Calculated properties

formula & space group & expt. & theory & bulk modulus K [GPa] \\
\hline
EuThIr$_{4}$ & F-43m & - & r2SCAN & 203 \\
ScTiW$_{2}$B$_{6}$ & Amm2 & - & r2SCAN & 284 \\
KGdSc$_{4}$S$_{6}$ & P-3m1 & - & r2SCAN & 79 \\
MnFeO$_{3}$(OH) & Pm & - & r2SCAN+rVV10 & 186 \\
MgCu2Al & Fm-3m & - & PBE & 95 \\
Mn$_{2}$Be$_{3}$Ge & P6$_{3}$/mmc & - & r2SCAN & 107 \\
Pd4Al & I4/m & - & PBE & 167 \\
ScMoB3 & Cmcm & - & r2SCAN & 249 \\
RhPdBi4 & P4/mmm & - & r2SCAN & 52 \\
NbCoB & P4/nmm & - & r2SCAN & 265 \\
Ni5Be3 & P4/mmm & - & r2SCAN & 204 \\
EuGaGe & P6$_{3}$/mmc & - & r2SCAN & 56 \\
half-Heusler TaFeSb & - & - & r2SCAN & 190 \\
TlHgBr3 & Pnma & - & r2SCAN+rVV10 & 18 \\
NaYS$_{2}$ & R-3m & - & r2SCAN & 49 \\
CaCrO$_{4}$ & I4$_{1}$/amd & bulk modulus 103.7 GPa & r2SCAN & 80 \\
MoPt$_{2}$Si$_{3}$ & Pmc2$_{1}$ & - & PBE & 193 \\
NaPF$_{6}$ & R-3 & - & r2SCAN & 13 \\
Ta$_{2}$BC & Cmcm & - & r2SCAN & 301 \\
LiBSe$_{2}$ & I-42d & - & r2SCAN & 59 \\
NiPd3Pt2Si3 & Amm2 & - & PBE & 188 \\
Mo$_{2}$C & P-3m1 & Mo2C (phase not stated): bulk modulus 307 GPa & r2SCAN & 284 \\
Sc$_{2}$Au$_{2}$Pb & P4/mbm & - & r2SCAN & 97 \\
Ti$_{4}$VAlTe$_{2}$ & I4/mcm & - & r2SCAN & 118 \\